DFT results

[r2SCAN meta-GGA] NiAg4 in C2/m (remark: doubtful: it includes the strain energy of another functional's geometry): energy of formation = 0.2 eV per atom
[vdW-DF-C09] rhombohedral Zn5S4Se in R3m: energy of formation = -0.8 eV per atom
[PBE+D3(BJ)] orthorhombic B4N3Sb in Imm2: energy of formation = 0.1 eV per atom
[DFT-LDA] rhombohedral RuNiGe4 (ruthenium nickel germanide) in R-3m (remark: doubtful: it includes the strain energy of another functional's geometry): energy of formation = -0.2 eV per atom
[DFT (PBE)] orthorhombic MnAsP4 in Pna2_1: energy of formation = 0.0 eV per atom
[DFT (PBE)] Mg6WTeO12 in R-3 (remark: doubtful: it includes the strain energy of another functional's geometry): energy of formation = -2.3 eV per atom
[r2SCAN meta-GGA] tetragonal SrPbNb2O6 (strontium lead niobium oxide) in P4/mmm: energy of formation = -2.7 eV per atom
[SevenNet-l3i5 (machine-learned potential)] tetragonal IrPd3Si4 (iridium palladium silicide) in P4mm: energy of formation = -0.5 eV per atom
[RPBE] trigonal B2NP in P3m1 (remark: doubtful: it includes the strain energy of another functional's geometry): energy of formation = -0.1 eV per atom
[DFT (PBEsol)] rhombohedral Ni-Fe compound NiFe in R-3m: energy of formation = 0.0 eV per atom
[SevenNet-0 (machine-learned potential)] Pb2SnZrO6 in P4/mmm: energy of formation = -1.9 eV per atom
[optB88-vdW] monoclinic In3AlSb4 (indium aluminum antimonide) in Cm, Cm ordering, 42% unlike pairs (remark: doubtful: it includes the strain energy of another functional's geometry): energy of formation = -0.1 eV per atom
[DFT (PBE)] rock-salt GaAs: energy of formation = 0.0 eV per atom [measured: GaAs (F-43m): formation enthalpy = -71 kJ/mol (298 K)]
[DFT (PBE)] orthorhombic CdGeH3F3 in Pmmm (remark: doubtful: it includes the strain energy of another functional's geometry): energy of formation = -0.9 eV per atom
[PBEsol+D3(BJ)] monoclinic Bi2Sb2Se3Te3 in Cm (remark: doubtful: it includes the strain energy of another functional's geometry): energy of formation = -0.2 eV per atom
[SevenNet-l3i5 (machine-learned potential)] orthorhombic Ba2ZrTiO6 (barium zirconium titanium oxide) in Amm2: energy of formation = -3.2 eV per atom
[DFT (PBE)] trigonal Hf2S2SeTe in P3m1 (remark: doubtful: it includes the strain energy of another functional's geometry): energy of formation = -1.4 eV per atom
[BLYP] LaSbRu2O6 in R3 (remark: doubtful: it includes the strain energy of another functional's geometry): energy of formation = -1.5 eV per atom
[DFT (PBE)] rhombohedral PbMnO2 (lead manganese oxide) in R-3m: energy of formation = -1.1 eV per atom
[DFT (PBE)] monoclinic Co-Cu-Al compound CoCuAl5 in Cm (remark: doubtful: it includes the strain energy of another functional's geometry): energy of formation = -0.1 eV per atom
[DFT (PBE)] orthorhombic Sr2ZrTiO6 (strontium zirconium titanium oxide) in Pmm2: energy of formation = -3.2 eV per atom
[MACE-MPA-0 (machine-learned potential)] trigonal ZrSiC2 in P3m1: energy of formation = 0.1 eV per atom
[MACE-MPA-0 (machine-learned potential)] NaBa4Bi3O in I4/mcm: energy of formation = -1.3 eV per atom
[MACE-MPA-0+D3(BJ) (machine-learned potential)] tetragonal KLaSn2O6 (potassium lanthanum tin oxide) in P4/mmm: energy of formation = -2.4 eV per atom